First-principles data

| crystal | space group | functional | remark | result |
|---|---|---|---|---|
| CuHg2BSe4 | I-4, No. 82 | MACE-MPA-0 (machine-learned potential) | - | G_VRH 18.29 GPa; E_VRH 49.54 GPa; elastic stiffness coefficient c11 76.52 GPa; elastic stiffness coefficient c12 50.08 GPa; elastic stiffness coefficient c13 48.81 GPa; elastic stiffness coefficient c33 63.77 GPa |
| Y4N2O3 | C2/m, No. 12 | GGA-PBEsol | - | G_VRH 60.88 GPa; E_VRH 156.9 GPa; Hill-averaged Poisson ratio 0.289; polycrystalline P-wave velocity 6.290 km s⁻¹; isotropic aggregate V_S 3.429 km s⁻¹ |
| BaPdO3 | P63mc | PBEsol+U | - | G_VRH 28.10 GPa; E_VRH 74.26 GPa; elastic stiffness coefficient c11 118.9 GPa; elastic stiffness coefficient c12 42.68 GPa; elastic stiffness coefficient c13 27.71 GPa; elastic stiffness coefficient c33 199.3 GPa |
| Na3Tl2Br5 | C2/m | PET-MAD-S 1.6 (machine-learned potential) | - | G_VRH 8.78 GPa; E_VRH 22.88 GPa; Hill-averaged Poisson ratio 0.303; polycrystalline P-wave velocity 2.582 km s⁻¹; isotropic aggregate V_S 1.373 km s⁻¹; Debye temperature from elastic constants 145.0 K |
| CdCuVO4 | Cm, No. 8 | PET-OMat-S (machine-learned potential) | - | G_VRH 29.69 GPa; E_VRH 81.96 GPa; Hill-averaged Poisson ratio 0.380; polycrystalline P-wave velocity 5.207 km s⁻¹; isotropic aggregate V_S 2.290 km s⁻¹; Debye temperature from elastic constants 334.4 K |
| Cs2NiBr5 | I4mm, No. 107 | SevenNet-l3i5 (machine-learned potential) | - | G_VRH 3.99 GPa; E_VRH 10.64 GPa; elastic stiffness coefficient c11 15.63 GPa; elastic stiffness coefficient c12 6.80 GPa; elastic stiffness coefficient c13 9.02 GPa; elastic stiffness coefficient c33 15.28 GPa |
| CaMgSn2O6 | R3, No. 146 | MACE-MPA-0 (machine-learned potential) | - | G_VRH 63.01 GPa; E_VRH 162.6 GPa; maximum zone-centre vibrational frequency of the computational cell 609.0 cm^-1; formation energy referenced to the R-3 phases of CaSnO3 and MgSnO3 15.09 meV atom⁻¹; Hill-averaged Poisson ratio 0.290; polycrystalline P-wave velocity 6.394 km s⁻¹ |
| TiZnSb | P4/nmm, No. 129 | PET-OMat-S (machine-learned potential) | - | G_VRH 28.52 GPa; E_VRH 75.91 GPa; elastic stiffness coefficient c11 105.9 GPa; elastic stiffness coefficient c12 67.70 GPa; elastic stiffness coefficient c13 57.87 GPa; elastic stiffness coefficient c33 97.31 GPa |
| IrRh2P3I5Cl | Cm, No. 8 | MACE-MPA-0+D3(BJ) (machine-learned potential) | - | G_VRH 18.39 GPa; E_VRH 48.43 GPa; maximum zone-centre vibrational frequency of the computational cell 329.8 cm^-1; formation energy referenced to the P31m phases of Rh3P3I5Cl and Ir3P3I5Cl 2.586 meV atom⁻¹; Hill-averaged Poisson ratio 0.317 |
| Rb4AuHCl2 | P2/m, No. 10 | MACE-MPA-0 (machine-learned potential) | - | G_VRH 8.47 GPa; E_VRH 21.69 GPa; Hill-averaged Poisson ratio 0.280; polycrystalline P-wave velocity 2.842 km s⁻¹; isotropic aggregate V_S 1.570 km s⁻¹; Debye temperature from elastic constants 156.4 K |
| Sr2Al3Ge | R-3m | MACE-MPA-0 (machine-learned potential) | - | G_VRH 31.43 GPa; E_VRH 77.00 GPa; elastic stiffness coefficient c11 92.76 GPa; elastic stiffness coefficient c12 27.34 GPa; elastic stiffness coefficient c13 25.74 GPa; elastic stiffness coefficient c33 78.31 GPa |
| Sc4Ti4SiGe3 | I4mm, No. 107 | PET-OMat-S (machine-learned potential) | - | G_VRH 52.60 GPa; E_VRH 133.1 GPa; maximum zone-centre vibrational frequency of the computational cell 314.1 cm^-1; formation energy referenced to the P4/nmm phases of ScTiSi and ScTiGe 0.358 meV atom⁻¹; Hill-averaged Poisson ratio 0.266; polycrystalline P-wave velocity 5.980 km s⁻¹ |
| TiPdS2 | R-3m, No. 166 | PET-OMat-S (machine-learned potential) | - | G_VRH 30.82 GPa; E_VRH 81.69 GPa; elastic stiffness coefficient c11 102.7 GPa; elastic stiffness coefficient c12 22.87 GPa; elastic stiffness coefficient c13 66.35 GPa; elastic stiffness coefficient c33 321.1 GPa |
| La3PAs2 | Immm, No. 71 | HSE | - | G_VRH 46.72 GPa; E_VRH 115.3 GPa; Hill-averaged Poisson ratio 0.234; polycrystalline P-wave velocity 4.851 km s⁻¹; isotropic aggregate V_S 2.857 km s⁻¹; Debye temperature from elastic constants 307.2 K |
| FrCdCl3 | P6_3/mmc, No. 194 | GGA-PBEsol | - | G_VRH 4.16 GPa; E_VRH 11.38 GPa; elastic stiffness coefficient c11 25.69 GPa; elastic stiffness coefficient c12 9.38 GPa; elastic stiffness coefficient c13 5.57 GPa |
| Pt5IrGe2Si | Amm2, No. 38 | SevenNet-0 (machine-learned potential) | doubtful: it relaxed to a cell whose proportions differ from the given one's by over 8% | G_VRH 17.83 GPa; E_VRH 51.65 GPa; Hill-averaged Poisson ratio 0.448; polycrystalline P-wave velocity 3.476 km s⁻¹; isotropic aggregate V_S 1.064 km s⁻¹; Debye temperature from elastic constants 144.1 K |
| K2I3Cl | P-1, No. 2 | r²SCAN | - | G_VRH 4.13 GPa; E_VRH 10.77 GPa; maximum zone-centre vibrational frequency of the computational cell 234.9 cm^-1; Hill-averaged Poisson ratio 0.303; polycrystalline P-wave velocity 2.205 km s⁻¹; isotropic aggregate V_S 1.171 km s⁻¹ |
| GdGeO | C2/m | SevenNet-l3i5 (machine-learned potential) | - | G_VRH 43.97 GPa; E_VRH 114.3 GPa; maximum zone-centre vibrational frequency of the computational cell 433.7 cm^-1; Hill-averaged Poisson ratio 0.300; polycrystalline P-wave velocity 4.550 km s⁻¹; isotropic aggregate V_S 2.433 km s⁻¹ |
| MgZr4Ag | P4/mmm | SevenNet-l3i5 (machine-learned potential) | - | G_VRH 23.04 GPa; E_VRH 62.79 GPa; elastic stiffness coefficient c11 86.56 GPa; elastic stiffness coefficient c12 64.15 GPa; elastic stiffness coefficient c13 72.64 GPa; elastic stiffness coefficient c33 104.3 GPa |
| LaScO2 | R-3m | SevenNet-l3i5 (machine-learned potential) | - | G_VRH 35.05 GPa; E_VRH 95.14 GPa; elastic stiffness coefficient c11 153.9 GPa; elastic stiffness coefficient c12 86.05 GPa; elastic stiffness coefficient c13 76.57 GPa; elastic stiffness coefficient c33 222.2 GPa |
| ScPdIn2 | P4/mmm | PET-MAD-S 1.6 (machine-learned potential) | - | G_VRH 34.42 GPa; E_VRH 90.53 GPa; elastic stiffness coefficient c11 109.7 GPa; elastic stiffness coefficient c12 58.32 GPa; elastic stiffness coefficient c13 71.95 GPa; elastic stiffness coefficient c33 113.4 GPa |
| GaAlSe3 | R32, No. 155 | GGA-PBEsol | - | G_VRH 31.01 GPa; E_VRH 82.01 GPa; elastic stiffness coefficient c11 128.4 GPa; elastic stiffness coefficient c12 62.45 GPa; elastic stiffness coefficient c13 45.02 GPa; elastic stiffness coefficient c33 131.3 GPa |
| Y2HfN | Immm, No. 71 | PET-OMat-S (machine-learned potential) | - | G_VRH 49.06 GPa; E_VRH 121.0 GPa; Hill-averaged Poisson ratio 0.233; polycrystalline P-wave velocity 4.478 km s⁻¹; isotropic aggregate V_S 2.641 km s⁻¹; Debye temperature from elastic constants 311.6 K |
| HfMoCN | P-6, No. 174 | MACE-MPA-0 (machine-learned potential) | - | G_VRH 58.85 GPa; E_VRH 161.5 GPa; elastic stiffness coefficient c11 260.7 GPa; elastic stiffness coefficient c12 190.0 GPa; elastic stiffness coefficient c13 145.4 GPa; elastic stiffness coefficient c33 431.3 GPa |